Computed values

With HSE06, we obtain for La2Hg3O6 [R-3c] a calculated electronic band gap of 3.97 eV.
Calculations on Cs$_2$Sn$_2$O$_3$ [I2$_1$3] with DD-RSH-CAM with spin-orbit coupling yield a calculated electronic band gap of 2.90 eV.
With HSE06, we obtain for indium niobate [P2/c] a calculated electronic band gap of 4.86 eV.
With HSE06, we obtain for ZnAlSbTe [Pmn2$_1$] a calculated electronic band gap of 2.13 eV.